DFT results

According to DFT-r2SCAN, TiTa6Mo2 (C2/m) has a hyperbolic spectral bandwidth Δ(ħω) of 0.00 eV and an average interband contribution to Im(ε) in the 800–2500 nm range of 44.

According to r2SCAN+rVV10, BaRhAgSb2 (P4/nmm) has a hyperbolic spectral bandwidth Δ(ħω) of 0.00 eV and an average interband contribution to Im(ε) in the 800–2500 nm range of 21.

At the DFT-r2SCAN level, Sc5Ni4Ag (P4/mmm) shows a hyperbolic spectral bandwidth Δ(ħω) of 0.00 eV and an average interband contribution to Im(ε) in the 800–2500 nm range of 13.

According to DFT-r2SCAN, Zr2WNi (P4/mmm) has a hyperbolic spectral bandwidth Δ(ħω) of 0.00 eV and an average interband contribution to Im(ε) in the 800–2500 nm range of 46.

At the DFT-r2SCAN level, Sr3Ir2Ga9 (Immm) shows a hyperbolic spectral bandwidth Δ(ħω) of 0.00 eV and an average interband contribution to Im(ε) in the 800–2500 nm range of 33.

According to DFT-r2SCAN, Sr2Rh4PtSn3 (P-4m2) has a hyperbolic spectral bandwidth Δ(ħω) of 0.00 eV and an average interband contribution to Im(ε) in the 800–2500 nm range of 39.

At the DFT-r2SCAN level, Sc2Pt4Ga3 (C2/m) shows a hyperbolic spectral bandwidth Δ(ħω) of 0.00 eV and an average interband contribution to Im(ε) in the 800–2500 nm range of 37.

According to DFT-r2SCAN, AgZn6Al5 (C2/m) has a hyperbolic spectral bandwidth Δ(ħω) of 0.00 eV and an average interband contribution to Im(ε) in the 800–2500 nm range of 83.